## rhombohedral Cu3Fe4AuO8 [R-3m, No. 166]
r2SCAN+U results
volume: 11.7 Å3/atom